According to LDA on r2SCAN+rVV10 geometries, a self-supporting (101)-cut sheet of orthorhombic HfO<sub>2</sub> (polar space group Pmn2_1, No. 31) made up of 6 layers of cations (indexing cell: 3.4 × 5.1 × 3.8 Å, surfaces: bare, face naming: by as-cut polarization) (remark: not checked against measurements) has an energy of the uncleaved crystal above the bulk monoclinic phase (space group P21/c) of 101.0 meV per cation.
According to transition-state theory on optB88-vdW//r2SCAN+rVV10, the reaction C2H5O* + H2 → EtOH + H* at a full inhibitor layer of ethanol (bound by EtOH + OH* → C2H5O* + H2O; 3.4 per nm²) on OH-terminated amorphous SiO<sub>2</sub> (4.1 OH nm⁻²) (1.45 nm² supercell, gas pressure 10 Pa) (remark: r2SCAN+rVV10 missed its lab check on layers' densities and losses; one patch of a glass that a learned potential made; the slab has a lower form) has an E<sub>a</sub> for desorption of the gaseous product (Arrhenius, 250 °C) of 0.48 eV and a decadic logarithm of the rate constant for release of the gaseous product from the surface in s⁻¹ at 250 °C of 11.3.
At the RPBE level, a Si dangling bond (backed by three Si, a model of the Pb1 centre) near the interface of Si<sub>4</sub>O<sub>5</sub>N<sub>2</sub> on (001)-oriented Si (1.0 Å into the Si from interface 2, total charge 0, reaction: Si-H + HF → Si-F + H2) (remark: one path at one site in one model; not checked against measurements) shows a relative energy of the initial configuration (zero: neutral passivated defect alone + gaseous HF) of 0.89 eV, a transition-state energy relative to the isolated neutral passivated site and gas-phase HF of 2.10 eV, a ΔE of the final state (reference: passivated site alone at q = 0 and free HF) of 0.45 eV and a ΔE<sub>rxn</sub> (separated reactants → separated products) of -0.49 eV.
At the PBEsol level, an individual Cu ad-atom on Cu(111) whose topmost layer has one in four atoms replaced by Ni (remark: the same calculation in r2SCAN+rVV10 missed its lab check on metal adatoms; the added element's arrangement is assumed) shows an adatom adsorption energy E<sub>ads</sub> (gas-phase atom as zero, negative if bound) of -3.197 eV.